Calculated properties

cubic Al1 N1 (F-43m), substitutional Cd on the Al site at the (111) intrinsic stacking fault, defect charge of -1 by PBEsol on rescaled r2SCAN geometries (VASP) (remark: not checked against measurements; uncertain by about 0.02 eV from the potential step across the fault) → dopant segregation energy at the site closest to the fault plane, taken from the side of the polar fault with the lower dopant energy, negative values meaning segregation is favored 0.475 eV, dopant segregation energy at the most favorable site near the fault, taken from the side of the polar fault with the lower dopant energy, negative values meaning segregation is favored -0.022 eV
hexagonal MoSi2(10-11) surface (Si-terminated) containing one Cl-on-Mo point defect at a depth of 1.2 Å, off-site relaxation of Cl by r2SCAN+rVV10 on rescaled rev-vdW-DF2 geometries (remark: the same calculation in rev-vdW-DF2 missed its lab check on pure metals; metastable, as the impurity lies lower away from the site; reference state: a host atom moved far off its site) → segregation energy relative to the equivalent site 4.6 Å below the surface (negative if this site is favored) -4.24 eV
cubic Al1 Ru1 (Pm-3m), Hf substituting for Al at the (112) antiphase boundary, 1/2[11-1] shift, after a sideways translation away from the ideal geometry by DFT-r2SCAN (remark: not checked against measurements) → segregation energy at the site closest to the fault plane (negative = bound) 0.222 eV, E_seg at the most stable site near the fault, negative for binding 0.099 eV
cubic Al1 Ir1 (Pm-3m), Mg substituting for Ir at the (110) antiphase boundary, 1/2[1-11] shift, after a sideways translation away from the ideal geometry by RPBE on r2SCAN geometries (remark: not checked against measurements) → segregation energy at the site closest to the fault plane (negative = bound) -0.760 eV
cubic Se1 Zn1 (F-43m), As substituting for Se at the (111) coherent twin boundary, twinned by rotation, not reflection, net charge -1 by PBEsol on r2SCAN geometries (remark: not checked against measurements) → dopant segregation energy at the site closest to the fault plane, taken from the side of the polar fault with the lower dopant energy, negative values meaning segregation is favored 0.018 eV, dopant segregation energy at the most favorable site near the fault, taken from the side of the polar fault with the lower dopant energy, negative values meaning segregation is favored 0.006 eV
Ru (Fm-3m), Ge on Ru's site at the intrinsic stacking fault on (111) by r2SCAN (VASP) (remark: not checked against measurements; the reference site may not be converged) → segregation energy at the site closest to the fault plane (negative = bound) 0.437 eV, E_seg at the most stable site near the fault, negative for binding -0.053 eV
hexagonal Os (P6_3/mmc), sulfur on an osmium site at an I2-type (0001) stacking fault by DFT-r2SCAN (remark: not checked against measurements; the reference site may not be converged; a lower structure may be missing) → segregation energy at the site closest to the fault plane (negative = bound) -0.615 eV
cubic Ga1 P1 (F-43m), N substituting for P at the (110) antiphase boundary, after shear displacement parallel to the boundary plane, starting from the ideal structure, defect charge q = 0 by HSE06 on r2SCAN geometries (VASP) (remark: not checked against measurements; the reference site may not be converged) → segregation energy at the site closest to the fault plane (negative = bound) 0.253 eV, E_seg at the most stable site near the fault, negative for binding -0.217 eV